{"formula": "Ge3Te4", "sg": "C2/m", "xc": "r²SCAN", "E_f [eV/atom]": 0.02}
{"formula": "rhombohedral Pb3SnO6", "sg": "#148", "xc": "LDA", "remark": "doubtful: it includes the strain energy of another functional's geometry", "E_f [eV/atom]": -1.32}
{"formula": "orthorhombic NbGeTe4", "sg": "#36", "case": "two-dimensional (2D) nanosheet, 1L", "xc": "PET-OMAD-S (machine-learned potential)", "remark": "doubtful: it includes the strain energy of another functional's geometry", "E_f [eV/atom]": -0.23}
{"formula": "orthorhombic Ir5Pt", "sg": "#65", "xc": "MACE-MPA-0 (machine-learned potential)", "E_f [eV/atom]": 0.04}
{"formula": "HfZr2Ru3Co3Al3", "sg": "Imm2", "xc": "GGA-PBEsol", "E_f [eV/atom]": -0.63}
{"formula": "trigonal GeSb4Se4", "sg": "#164", "xc": "vdW-DF3-opt1", "E_f [eV/atom]": -0.20}
{"formula": "monoclinic Y3Sc3AsS5", "sg": "#8", "xc": "r²SCAN", "E_f [eV/atom]": -2.13}
{"formula": "tetragonal Ba2La4As3N2", "sg": "#139", "xc": "HSE", "remark": "doubtful: it includes the strain energy of another functional's geometry", "E_f [eV/atom]": -1.38}
{"formula": "AuGaS2", "sg": "R-3m", "xc": "HSE", "E_f [eV/atom]": -0.48}
{"formula": "CuHg2AlSe4", "sg": "Pmn21", "xc": "GGA-PBEsol", "E_f [eV/atom]": -0.38}
{"formula": "PtTe", "sg": "P63/mmc", "xc": "r²SCAN", "E_f [eV/atom]": -0.20}
{"formula": "monoclinic ZrNbSe4", "sg": "#10", "case": "two-dimensional (2D) nanosheet, 1L", "xc": "r2SCAN+D3(BJ)", "E_f [eV/atom]": -1.13}
{"formula": "tetragonal MgGa2Al2", "sg": "#139", "xc": "r²SCAN", "E_f [eV/atom]": -0.04}
{"formula": "tetragonal CaAu4Cd2", "sg": "#139", "xc": "HSE", "remark": "doubtful: it includes the strain energy of another functional's geometry", "E_f [eV/atom]": -0.45}
{"formula": "orthorhombic CsKAgSb", "sg": "#40", "xc": "MS-B86bl", "remark": "doubtful: it includes the strain energy of another functional's geometry", "E_f [eV/atom]": -0.37}
{"formula": "tetragonal Ru4Ir4Ni", "sg": "#139", "xc": "optB88-vdW", "remark": "doubtful: it includes the strain energy of another functional's geometry", "E_f [eV/atom]": 0.00}
{"formula": "InBi2Se4", "sg": "R-3m", "xc": "r2SCAN+D4+SOC", "E_f [eV/atom]": -0.39}
{"formula": "monoclinic Cs2BeO2", "sg": "#12", "xc": "LDA", "remark": "doubtful: it includes the strain energy of another functional's geometry", "E_f [eV/atom]": -2.07}
{"formula": "tetragonal Y4Zn4AlPb", "sg": "#83", "xc": "r²SCAN", "E_f [eV/atom]": -0.50}
{"formula": "monoclinic Cd2MgZnSTe3", "sg": "#8", "xc": "r²SCAN", "E_f [eV/atom]": -0.71}
{"formula": "cubic Zr3Au2Al", "sg": "#227", "xc": "r2SCAN+D3(BJ)", "E_f [eV/atom]": -0.53}
{"formula": "triclinic PdPt3Te7Se", "sg": "#1", "xc": "r²SCAN", "E_f [eV/atom]": -0.27}
{"formula": "α-WB", "xc": "SG4", "remark": "doubtful: it includes the strain energy of another functional's geometry", "E_f [eV/atom]": -0.45, "experiment": "formation enthalpy = -63 kJ/mol (α, tetragonal Bg α-MoB-type, 298 K)"}
{"formula": "trigonal CoPtF6", "sg": "#163", "xc": "GGA-PBEsol", "E_f [eV/atom]": -1.48}
{"formula": "monoclinic TlZnCl3", "sg": "#12", "xc": "r2SCAN+SOC", "remark": "doubtful: it includes the strain energy of another functional's geometry", "E_f [eV/atom]": -1.28}
{"formula": "orthorhombic Cd3Hg2S4Te", "sg": "#44", "xc": "r²SCAN", "E_f [eV/atom]": -0.53}
{"formula": "CaBi2O6", "sg": "P-31m", "xc": "TPSS", "remark": "doubtful: it includes the strain energy of another functional's geometry", "E_f [eV/atom]": -1.39}
{"formula": "cubic HfNbMnCo", "sg": "#216", "xc": "optB88-vdW", "remark": "doubtful: it includes the strain energy of another functional's geometry", "E_f [eV/atom]": -0.22}
{"formula": "monoclinic Ca2AgAu3Ge2S8", "sg": "#3", "xc": "GGA-PBEsol", "E_f [eV/atom]": -0.66}
{"formula": "hexagonal LaAuSi", "sg": "#187", "xc": "GGA-PBEsol", "E_f [eV/atom]": -0.87}
{"formula": "orthorhombic Ti2TaAlIr4Co8", "sg": "#42", "xc": "GGA-PBEsol", "E_f [eV/atom]": -0.40}
{"formula": "monoclinic Mo2Se3Te", "sg": "#12", "case": "two-dimensional (2D) nanosheet, 1L", "xc": "vdW-DF-cx", "remark": "doubtful: it includes the strain energy of another functional's geometry", "E_f [eV/atom]": -0.50}